Computed values

We ran MACE-MPA-0 (machine-learned potential) on Bi1 K6 O8 Sb1 (space group P2, monoclinic) and found that its ΔE_f is -1.56 eV/atom.
When C2 Ta1 V1 (space group R-3m, rhombohedral) is calculated with optB88-vdW, the ΔE_f is -0.59 eV/atom.
We ran DFT (PBE) on Mn3ZnC (space group Pm-3m) (spins ferromagnetic) (remark: doubtful: it includes the strain energy of another functional's geometry) and found that its ΔE_f is -0.02 eV/atom.
We ran DFT-LDA on Ge3 S4 Sn1 (space group Pm, monoclinic) (remark: doubtful: it includes the strain energy of another functional's geometry) and found that its ΔE_f is -0.39 eV/atom.
When C2 Ge2 Hf3 Pb1 (space group Cmm2, orthorhombic) is calculated with DFT (PBE), the ΔE_f is 0.17 eV/atom.
We ran LDA+SOC on Ga1 Si1 (space group F-43m, cubic) (remark: doubtful: it includes the strain energy of another functional's geometry) and found that its ΔE_f is 0.31 eV/atom.
When O5 Tl1 V2 (space group Pmn21, orthorhombic) is calculated with PBE+U, the ΔE_f is -2.18 eV/atom.
We ran rev-vdW-DF2 on O5 W1 Zr1 (space group Pmc21, orthorhombic) and found that its ΔE_f is -2.59 eV/atom.